Calculated properties

With DD-PBE0 on HSE06 geometries, we obtain for the point defect Al_In in c-indium oxide (charge +1, spin 1/2, on the In site with 6 O at a mean 2.19 Å, about C2 symmetry, nucleus: In with 6 O at 2.17 to 2.25 Å, 4.84 Å from the atom with the most spin, mean of 2 alike) a quadrupolar coupling constant C_Q of ¹¹⁵In of 160 MHz and an integrated spin magnetization in the atom's Voronoi volume of 0.000 electrons.

With r²SCAN on HSE06 geometries, we obtain for Ga on Zn's site next to interstitial O in InGaZnO4 [P2/m] (Ga and Zn ordered in rows, charge 0, spin 1/2, about C1 symmetry, nucleus: In with 6 O at 2.15 to 2.23 Å, 3.49 Å from the atom with the most spin) (remark: this charge is never the stable one) a quadrupolar coupling constant C_Q of ¹¹⁵In of 139 MHz and an integrated spin magnetization in the atom's Voronoi volume of 0.000 electrons.